FeAs2 (iron diarsenide), slab cut parallel to the (100) plane, roughly 10 angstroms thick by r2SCAN -> calculated band gap 0.0 eV
GaIn2P2As [No. 44] by HSE06@PBE -> calculated band gap 1.2 eV
ordered InSe0.5S0.5 [No. 8], ultrathin sheet, thickness 1 layer by r2SCAN+rVV10 -> calculated band gap 2.2 eV
Al2O3 (alumina) [No. 58], (010) facet, 14.6 Å thick film by PBE -> calculated band gap 3.2 eV [expt.: bulk Al2O3 (phase not stated): band gap 9.0 eV (approximate)]
Ag2ScLi2 [No. 12] by PBEsol -> calculated band gap 0.0 eV
Y2O3 (yttrium oxide) [No. 167], (0001) facet, 10.1 Å thick film by PBE -> calculated band gap 2.3 eV [expt.: bulk Y2O3 (Ia-3): band gap 5.6 eV (approximate)]
GaIn2PAs2 [No. 156] by PW91 -> calculated band gap 0.0 eV
Hf2ZrS6 [C2/m], sheet, 2 layers by HSE06@PBE -> calculated band gap 2.0 eV
Ta2Te [No. 129] by rev-vdW-DF2 -> calculated band gap 0.0 eV
C54 TiGe2 [Fddd], (100) surface, 5.0 Å film by BLYP -> calculated band gap 0.0 eV [expt.: bulk TiGe2 (Fddd): band gap 0 eV (metallic, no gap)]
α-tellurium dioxide [No. 92], (001) facet, 5.6 Å thick film by PBE -> calculated band gap 1.0 eV [expt.: bulk TeO2 (α, P41212): optical gap 3.75 eV]
TaLu3O7 [No. 20] by PBE0 -> calculated band gap 5.7 eV
Ga2PSb [R-3m], (11-20) surface, 5.6 Å film by RPBE+D3 -> calculated band gap 0.0 eV
ordered ZnSn0.5Ge0.5O3 [No. 146] by HSE06@PBE -> calculated band gap 2.9 eV
wurtzite tin carbide [No. 186], (10-10) facet, 15.4 Å slab, dangling bonds saturated with H by PBE+D3 -> calculated band gap 1.5 eV
ordered Sn0.25Ge0.75Se0.5Te0.5 [No. 8], (010) facet, 10.3 Å thick film by PBEsol -> calculated band gap 0.5 eV